Compound  Space group  Theory  Result
Mg2Cd2Hg2Te3S3  C2  DFT-PBEsol  mean S–neighbor distance (4 nearest neighbors) 2.531 Å; mean Te–neighbor distance (4 nearest neighbors) 2.787 Å
Bi2In2SO5  P1  DFT (r2SCAN)  mean S–neighbor distance (4 nearest neighbors) 2.690 Å
Cu2TlAlSe3S  P1  DFT (r2SCAN)  mean S–neighbor distance (4 nearest neighbors) 2.364 Å
MgGeZn2S2O2  Pmm2  hybrid DFT (HSE06)  mean S–neighbor distance (4 nearest neighbors) 2.371 Å
Cu2HgIn2Se4S  Cm  DFT (r2SCAN)  mean S–neighbor distance (4 nearest neighbors) 2.408 Å; mean Se–neighbor distance (4 nearest neighbors) 2.564 Å
Mg2CdZnSe3S  Amm2  DFT (r2SCAN)  mean S–neighbor distance (4 nearest neighbors) 2.489 Å
MgSbS2I  C2/m  DFT (r2SCAN)  mean S–neighbor distance (4 nearest neighbors) 2.698 Å
MgCdSeS  Cc  DFT (r2SCAN)  mean S–neighbor distance (4 nearest neighbors) 2.505 Å